Computed values

crystal; symmetry; case; method; remark; surface energy [J/m²]
RbSn3(0001); P6_3/mmc, No. 194; 8.1 Å film; PET-MAD-S 1.6 (machine-learned potential); -; 0.26
alpha-MoSi2; I4/mmm; (110) surface, 9.0 Å film; r2SCAN; -; 2.28
Pt2GeSi(010); Pmc2_1, No. 26; 6.1 Å film; PBE; -; 1.57
In3PAsSb(010); Cm, No. 8; 6.5 Å film; PBEsol; -; 0.56
Be3ZnS2Se2(11-20); R3m, No. 160; 7.2 Å film; PBEsol; -; 0.43
Ga2PAs(11-20); P3m1, No. 156; 7.8 Å film; PBE; doubtful: it includes the strain energy of another functional's geometry; 0.53
YAlO3(11-20); R-3c, No. 167; 8.0 Å film; SevenNet-0 (machine-learned potential); -; 1.20
Hg2SSe(10-10); P6_3mc, No. 186; 11.3 Å film; PBE; -; 0.18
Ti2VCN2(010); Immm, No. 71; 6.2 Å film; LDA; doubtful: it includes the strain energy of another functional's geometry; 1.86
HfGeO4; Cmmm; (100) surface, 9.7 Å film; MACE-MPA-0 (machine-learned potential); -; 0.76
CsCl-type CsI(110); Pm-3m, No. 221; 13.2 Å film; PET-OMAD-S (machine-learned potential); -; 0.11
NiFe(110); P4/mmm, No. 123; 6.9 Å film; PBEsol; -; 2.66
Li3Ga2(0001); R-3m, No. 166; 9.2 Å film; PET-OMat-S (machine-learned potential); -; 1.64
delta-Ni2Si(010); -; 3.7 Å film; MACE-MPA-0 (machine-learned potential); -; 1.98
GeTe; Pnma; (100) surface, 12.0 Å film; PBE; -; 0.09
Cd2PI; P3m1; (11-20) surface, 8.7 Å film; r2SCAN; -; 0.26
FeCoNiAl(110); P4mm, No. 99; 4.1 Å film; PBEsol; -; 2.02
body-centered cubic Sr(001); -; 21.0 Å film; r2SCAN; -; 0.38
MnFe2Co(110); P4mm, No. 99; 7.9 Å film; RPBE; doubtful: it includes the strain energy of another functional's geometry; 2.28
wurtzite ZnS(11-20); -; 9.5 Å film; PET-MAD-S 1.6+D3(BJ) (machine-learned potential); -; 0.66
TiPtSi2; Pmn21; (100) surface, 7.1 Å film; PBE; -; 1.28
D03 TaW3(110); -; 6.7 Å film; SevenNet-l3i5 (machine-learned potential); -; 3.06
rock-salt HfN(001); -; 13.6 Å film; r²SCAN+D3(BJ)-ATM; -; 1.84
NbAl5(10-10); P6_322, No. 182; 4.3 Å film; PBE; -; 1.69